[DSH] macedonite (lead titanium oxide): calculated band gap = 3.59 eV